DFT results

Al6Re [Cmcm], defect formed when C substituted on the Al site rearranges, started at the Al 8e position by r²SCAN (remark: a host atom left its site as it relaxed; another form has nearly the same energy) → relaxation volume in a 224-site supercell 3.1 Å³, d_min(defect–Al) 1.90 Å, distance between the C defect atom and the centre of its original site 1.49 Å
4H-SiC [P63mc], Ge on Si's site next to O on C's site, in its lowest form at each charge by DD-r2SCAN (remark: not checked against measurements) → relaxation volume ΔV_rel of the +1 charge state, Fermi energy at the valence band edge 3.6 Å³, relaxation volume of the defect with charge +1, electron chemical potential at the CBM 4.1 Å³, sensitivity of the defect formation energy to biaxial tensile strain in the (001) plane, charge state +1, electron chemical potential at the VBM -166 meV/%, strain derivative of the defect formation energy for uniaxial stress along [100] (tensile strain positive), charge state +1, E_F at the VBM, minimum over defect orientations -99 meV/%, strain coefficient of the formation energy (tension positive) for uniaxial loading along [100] with free lateral relaxation, most positive over orientations, charge +1, Fermi level at E_V 0 meV/%
α-quartz SiO2 [P3221], Sn on Si's site next to a vacancy of O, in its lowest form at each charge by r²SCAN (remark: not checked against measurements) → relaxation volume in charge state 0 3.4 Å³, formation energy sensitivity to equibiaxial tensile strain in the (001) plane for the defect with charge 0, ∂E_form/∂ε -8 meV/%, strain sensitivity of the defect formation energy under [100] uniaxial tensile stress, signed minimum over orientations (q = 0) -11 meV/%, strain sensitivity of the defect formation energy under [100] uniaxial tensile stress, signed maximum over orientations (q = 0) 0 meV/%
diamond cubic Si [Fd-3m], Pt on Si's site next to Zn on Si's site, in its lowest form at each charge by HSE06 → relaxation volume in charge state 0 -1.9 Å³, formation energy sensitivity to equibiaxial tensile strain in the (001) plane for the defect with charge 0, ∂E_form/∂ε 15 meV/%, strain sensitivity of the defect formation energy under [110] uniaxial tensile stress, signed minimum over orientations (q = 0) -12 meV/%, strain sensitivity of the defect formation energy under [110] uniaxial tensile stress, signed maximum over orientations (q = 0) 27 meV/%
sphalerite (zinc monosulfide), substitutional silver on the zinc site, lowest-energy structure taken separately for each charge by r²SCAN (remark: not checked against measurements) → relaxation volume ΔV_rel of the -1 charge state, Fermi energy at the valence band edge 6.6 Å³, relaxation volume of the defect with charge -1, electron chemical potential at the CBM -2.8 Å³, sensitivity of the defect formation energy to biaxial tensile strain in the (001) plane, charge state -1, electron chemical potential at the VBM -26 meV/%, rate of change of formation energy with axial tensile strain, stress applied along [110] only, charge -1, electron chemical potential at the valence band maximum -13 meV/%
wurtzite GaN [P63mc], B on Ga's site next to interstitial Be, in its lowest form at each charge by r²SCAN (remark: not checked against measurements) → relaxation volume in charge state 0 3.7 Å³, formation energy sensitivity to equibiaxial tensile strain in the (001) plane for the defect with charge 0, ∂E_form/∂ε -184 meV/%, strain sensitivity of the defect formation energy under [100] uniaxial tensile stress, signed minimum over orientations (q = 0) -155 meV/%, strain sensitivity of the defect formation energy under [100] uniaxial tensile stress, signed maximum over orientations (q = 0) 123 meV/%
beta-gallium sesquioxide, substitutional hafnium on the gallium site complexed with substitutional lithium on the gallium site, lowest-energy structure taken separately for each charge by r²SCAN (remark: not checked against measurements) → relaxation volume ΔV_rel of the +1 charge state, Fermi energy at the valence band edge 9.4 Å³, relaxation volume of the defect with charge +1, electron chemical potential at the CBM 16.6 Å³
zirconium disilicide [Cmcm], hydrogen interstitial complexed with a vacant zirconium site by r²SCAN → relaxation volume in a 216-site supercell -3.8 Å³, d_min(defect–Si) 1.61 Å, distance from the H defect atom to the center of the vacant site 1.82 Å, net atomic charge of the H defect atom from Bader analysis -0.62 e